First-principles data

Ge5Si3 [Cm] (+1% biaxial strain in the (001) plane) was studied in r2SCAN, where its distance from silicon to the furthest atom in its first coordination sphere equals 2.424 Å and its lattice strain perpendicular to the (001) planes equals -0.575 %.

Within SevenNet-l3i5 (machine-learned potential), rhombohedral caesium germanium chloride (+1.5% equibiaxial strain in (0001)) is found to have an average volume per atom of 35.4 Å^3/atom.

BiCuSCl₂ [Cmcm] (+1% [100] uniaxial strain) was studied in PBE+D3(BJ), where its distance from bismuth to the furthest atom in its first coordination sphere equals 3.127 Å and its ⟨ε_⊥⟩ equals -0.371 %.

Within PBE, Fe₂Ni₂N [P4/mmm] is found to have a density of states within about 0.2 eV of the Fermi energy of 0.841 states/eV per atom, a degree of spin polarisation around E_F of -66.86 % and a largest local magnetic moment (spin contribution) of 2.473 Bohr magnetons.

NaLaTi2O6 [Pmm2] (at 2.5 GPa) was studied in r2SCAN (remark: doubtful), where its average electron effective mass equals 0.63 m0.

Al₃GaMg₂O₈ [Cm] (+1.5% strain along [010], no Poisson relaxation) was studied in PBE0@PBE, where its calculated band-gap energy equals 5.71 eV.

Within PET-OMAD-S (machine-learned potential), W₂Ti [I4/mmm] is found to have a bulk modulus of 207 GPa.

Within PBE, Ta2Nb3N5 [Cm] (+2% biaxial strain in the (001) plane, other dimensions held) (remark: doubtful) is found to have a density of states within about 0.2 eV of the Fermi energy of 0.067 states/eV per atom.

Pb3HfSn2S9 [Cmmm] was studied in PET-MAD-S 1.6 (machine-learned potential) (remark: without LO-TO splitting), where its highest optical phonon frequency at Γ equals 433 1/cm.

Within PBEsol, TiTa8AlC6 [P-6m2] (+2.4% biaxial strain in the (0001) plane) is found to have an average volume per atom of 13.2 Å^3/atom.

Within GW (G0W0 from PBE), lithium scandate [P6̄m2] is found to have a calculated band-gap energy of 5.29 eV.

Within r2SCAN, Ti₃ZrN₄ [Cmmm] (+1.6% equibiaxial strain in (001)) is found to have a density of states within about 0.2 eV of the Fermi energy of 0.426 states/eV per atom, a strain energy of 8.992 meV per atom and a half-trace of the in-plane stress tensor (compression negative) of 8.741 GPa.